Calculated properties

amorphous InGaZnO4 of low density (5.24 g/cm³), Ga atom (bonded to 4 O; 3.78 Å from the defect) at an O vacancy holding one H (charge -1; as H on metal; the missing O was bonded to 2 Ga and 1 Zn; nearest metals Ga at 1.7 Å, Ga at 1.8 Å, Zn at 3.1 Å, Zn at 3.3 Å and In at 3.4 Å) / LAK on r2SCAN geometries (remark: such values missed their lab check; a learned potential made the glass; metals trap two of the electrons, and in HSE06 such forms are almost never as stable as charge +1) / quadrupole coupling C_Q of ⁷¹Ga -14.1 MHz
a-InGaO (In:Ga = 1:5), Ga atom (bonded to 5 O; 3.59 Å from the defect) at interstitial H (charge +1; as a hydroxyl; nearest metals Ga at 2.3 Å, Ga at 2.6 Å, Ga at 2.6 Å, Ga at 2.7 Å and Ga at 2.9 Å) / LAK on r2SCAN geometries (remark: such values missed their lab check; a learned potential made the glass) / quadrupole coupling C_Q of ⁷¹Ga 17.7 MHz
Ga₂O₃ (amorphous), Ga atom (bonded to 5 O at 1.85 to 2.15 Å) (the higher in coupling of 2 such), non-defective cell, melt-quench realization 2 / r2SCAN with semicore states (remark: such values missed their lab check; a learned potential made the glass) / quadrupole coupling C_Q of ⁷¹Ga -11.8 MHz
a-InGaZnO (In:Ga:Zn = 2:2:1), Ga atom (bonded to 4 O; 3.63 Å from the defect) at interstitial H (charge +1; as a hydroxyl; nearest metals Zn at 2.4 Å, In at 2.6 Å, In at 2.7 Å, Zn at 2.8 Å and Ga at 2.9 Å) / r2SCAN meta-GGA (remark: such values missed their lab check; a learned potential made the glass) / quadrupole coupling C_Q of ⁷¹Ga -14.0 MHz / field-gradient asymmetry η 0.65